Calculated properties

4H-SiC, complex formed by Si-site vanadium and C-site S, 4H polytype, charge +2, spin 1/2, on the quasi-cubic site of C and the quasi-cubic site of Si, about Cs symmetry, nucleus: S with 3 Si at 2.19 to 2.20 Å and 1 V at 2.38 Å, part of the defect, 2.38 Å from the atom with the most spin
functional: PBEsol on HSE06 geometries
remark: the isotropic part lacks core polarization
isotropic component of the sulfur-33 hyperfine interaction: -8.03 MHz
anisotropic ³³S hyperfine parameter b (A∥ = a + 2b): -0.47 MHz

wurtzite GaN, S–Li defect pair (S_N–Li_Ga), charge +1, spin 1, about Cs symmetry, nucleus: S with 3 Ga at 2.26 to 2.29 Å and 1 Li at 2.29 Å, part of the defect, 3.13 Å from the atom with the most spin
functional: DD-PBE0 on HSE06 geometries
remark: the isotropic part lacks core polarization
isotropic component of the sulfur-33 hyperfine interaction: 15.4 MHz
anisotropic ³³S hyperfine parameter b (A∥ = a + 2b): 3.19 MHz

monoclinic HfO2 (P2_1/c), S–Lu defect pair (S_O–Lu_Hf), charge 0, spin 1/2, on the O site with 3 Hf at a mean 2.08 Å, about C1 symmetry, nucleus: S with 2 O at 2.35 to 2.57 Å, 3 Hf at 2.44 to 2.76 Å and 1 Lu at 2.89 Å, part of the defect and with the most spin
functional: DD-PBE0 on HSE06 geometries
remark: this charge is never the stable one; the isotropic part lacks core polarization
isotropic component of the sulfur-33 hyperfine interaction: 26.4 MHz
anisotropic ³³S hyperfine parameter b (A∥ = a + 2b): 59.7 MHz

C (Fd-3m), Si–S defect pair (Si_C–S_C), charge -1, spin 1/2, about Cs symmetry, nucleus: S with 3 C at 1.72 to 1.97 Å and 1 Si at 1.93 Å, part of the defect, 1.97 Å from the atom with the most spin
functional: r2SCAN on HSE06 geometries
remark: the isotropic part lacks core polarization
isotropic component of the sulfur-33 hyperfine interaction: 155 MHz
anisotropic ³³S hyperfine parameter b (A∥ = a + 2b): 21.9 MHz